Calculated properties

U3WN8 in Pm-3m / r2SCAN meta-GGA (remark: doubtful: the cell and its end members may not have kept one structure) / ΔE_mix vs. Fm-3m UN2 and Fm-3m WN2: 65.98 meV per atom